Computed values

compound & space group & theory & result \\
\hline
monoclinic AuY$_{2}$Zn$_{2}$ & #12 & r2SCAN & mean Bader charge on yttrium atoms 1.62 e; mean Bader charge on gold atoms -1.64 e; mean Bader charge on zinc atoms -0.80 e \\
orthorhombic monogermane (GeH$_{4}$) & #19 & r2SCAN+rVV10 & mean Bader charge on germanium atoms 1.31 e; mean Bader charge on hydrogen atoms -0.33 e \\
monoclinic thallous telluride (Tl$_{2}$Te) & #15 & r2SCAN+rVV10 & mean Bader charge on thallium atoms 0.36 e; mean Bader charge on tellurium atoms -0.72 e \\
rhombohedral BrHTeZr & #160 & r2SCAN+rVV10 & mean Bader charge on zirconium atoms 1.85 e; mean Bader charge on hydrogen atoms -0.57 e; mean Bader charge on tellurium atoms -0.67 e; mean Bader charge on bromine atoms -0.62 e \\
monoclinic MnS$_{4}$V$_{2}$ & #12 & r2SCAN & mean Bader charge on manganese atoms 1.27 e; mean Bader charge on vanadium atoms 1.50 e; mean Bader charge on sulfur atoms -1.07 e \\
monoclinic Bi$_{2}$Sc$_{3}$Se & #12 & r2SCAN+rVV10 & mean Bader charge on scandium atoms 1.56 e; mean Bader charge on bismuth atoms -1.57 e; mean Bader charge on selenium atoms -1.54 e \\
monoclinic C$_{20}$H$_{30}$Se & #5 & r2SCAN+rVV10 & mean Bader charge on carbon atoms -0.03 e; mean Bader charge on hydrogen atoms 0.01 e; mean Bader charge on selenium atoms 0.10 e \\
CuAuGa2S4 & I-4 & r2SCAN & mean Bader charge on copper atoms 0.55 e; mean Bader charge on gold atoms 0.17 e; mean Bader charge on gallium atoms 1.31 e; mean Bader charge on sulfur atoms -0.83 e \\
trigonal NaO$_{8}$Tl$_{3}$W$_{2}$ & #164 & r2SCAN & mean Bader charge on sodium atoms 0.90 e; mean Bader charge on thallium atoms 0.81 e; mean Bader charge on tungsten atoms 2.88 e; mean Bader charge on oxygen atoms -1.14 e \\
BaMg2PtAl & P4/mmm & r2SCAN & mean Bader charge on barium atoms 0.93 e; mean Bader charge on magnesium atoms 1.31 e; mean Bader charge on platinum atoms -4.67 e; mean Bader charge on aluminum atoms 1.12 e \\
monoclinic Cl$_{4}$F$_{2}$Rb$_{2}$Th & #12 & r2SCAN+rVV10 & mean Bader charge on rubidium atoms 0.89 e; mean Bader charge on thorium atoms 2.75 e; mean Bader charge on chlorine atoms -0.75 e; mean Bader charge on fluorine atoms -0.76 e \\
tetragonal Ga$_{4}$Pd$_{3}$Sr & #123 & r2SCAN & mean Bader charge on strontium atoms 1.41 e; mean Bader charge on palladium atoms -0.95 e; mean Bader charge on gallium atoms 0.36 e \\
rhombohedral HfK$_{3}$La$_{3}$Te$_{8}$ & #166 & r2SCAN+rVV10 & mean Bader charge on potassium atoms 0.80 e; mean Bader charge on lanthanum atoms 1.75 e; mean Bader charge on hafnium atoms 1.92 e; mean Bader charge on tellurium atoms -1.20 e \\
orthorhombic Au$_{2}$Cu$_{3}$ & #71 & r2SCAN & mean Bader charge on copper atoms 0.17 e; mean Bader charge on gold atoms -0.25 e \\
monoclinic AgIn$_{5}$Te$_{8}$ & #5 & r2SCAN+rVV10 & mean Bader charge on silver atoms 0.11 e; mean Bader charge on indium atoms 0.80 e; mean Bader charge on tellurium atoms -0.51 e \\
rhombohedral Ba$_{3}$GaPt$_{8}$ & #160 & r2SCAN & mean Bader charge on barium atoms 1.27 e; mean Bader charge on platinum atoms -0.54 e; mean Bader charge on gallium atoms 0.50 e \\